DFT results

r2SCAN with HSE06 band edges gives interstitial O in Mg3ZnO4 [Cm] a ZPL (h⁺ capture at q = -1) of 2.94 eV, a reorganisation energy λ for hole capture by a centre of charge -1 of 1.94 eV, an emission maximum assuming radiative hole capture by a center of charge -1 of 1.00 eV and an emission bandwidth at 300 K for hole capture by a center of charge -1 of 0.77 eV.
r2SCAN with HSE06 band edges predicts that a Zn-on-Mg antisite defect (ZnMg) in ordered Mg0.5Zn0.5O [R-3m] has a number of unpaired spins in charge state +1 of 1 and a number of unpaired spins in charge state 0 of 0.00.
DFT (r2SCAN) gives a randomly mixed alloy of Co2Fe0.5Mn0.5Al [Fm-3m] an average Co–Fe bond length of 2.44 Å and an average Co–Mn bond length of 2.46 Å.
hybrid DFT (HSE06) gives the (1-10) surface of CaAg2F6 [P-1] (ending in F over F, F and CaAg2, from the bulk band edges) an EA of 6.3 eV.
DFT (r2SCAN) gives the (101) facet of Ba-Pt-Sn compound BaPtSn3 [I4mm] (top layer Ba, then Sn and Sn) a WF of 2.1 eV.
r2SCAN on a learned potential's paths predicts that vacancy-mediated S self-diffusion in 6H-zinc monosulfide [P6_3mc] (ion charge: -2, path: the easiest that leads in all three directions) has a 3D migration barrier of 1.85 eV.
r2SCAN with HSE06 band edges predicts that the O vacancy (VO) in lanthanum silver oxysulfide (LaAgOS) [P4/nmm] (at the defect's most favorable μ limit) (remark: further charges may be stable; The perfect crystal gains by a distortion that a defect or a carrier set off in another calculation, so it is probably unstable at 0 K, and these numbers are for the undistorted form) has a formation energy E_f of the defect with charge +2 for a Fermi level at the top of the valence band of -0.75 eV and a formation energy E_f of the defect with charge +1 for a Fermi level at the top of the valence band of 1.03 eV.
DFT (r2SCAN) predicts that the (001) surface of α-RuP4 [P21/c] (ending in P over Ru) has a WF of 5.1 eV.
r2SCAN+rVV10 with HSE06 band edges gives cobalt incorporated on the neodymium sublattice in KNdS2 [R-3m] (under the most favorable growth conditions for the defect) a formation energy E_f of the defect with charge -2 for a Fermi level at the top of the valence band of 5.72 eV.
DFT (r2SCAN) predicts that the (0001) surface of Ba10Al3Ge7 [P63/mcm] (ending in half a plane of Ba over 3 Ba) has a surface energy γ of 0.4 J/m^2.
DFT (r2SCAN) predicts that the (10-10) facet of lanthanum copper oxide (LaCuO2) [P6_3/mmc] (top layer CuO2, then 2 La) has a surface energy γ of 0.7 J/m^2.
hybrid DFT (HSE06) gives interstitial Si in moganite (SiO2) [C2/c] a transition level (4+/2+) above E_v of 1.36 eV, a transition level (4+/2+) below E_c of 6.41 eV, a transition level (2+/0) above E_v of 4.09 eV, a transition level (2+/0) below E_c of 3.68 eV, an acceptor level (0/-) above E_v of 5.50 eV and an acceptor level (0/-) below E_c of 2.27 eV.